We ran r2SCAN+rVV10 on AgI2Br4 (P1) and found that its DOS(E_F) is 0.28 per eV per atom.
We ran r2SCAN meta-GGA on Y2Fe6Co6P7 (P-6) and found that its DOS(E_F) is 0.39 per eV per atom.